Q: What does DFT (PBEsol) give for the Σ3 (112)[1-10] symmetric tilt CSL boundary in CsCl-type IrAl with Al substituted by S (one solute atom per 0.88 nm²) (remark: not checked against measurements)?
A: The lowest segregation energy, referenced to a substitutional site in bulk IrAl (negative values favour segregation) is -1.12 eV.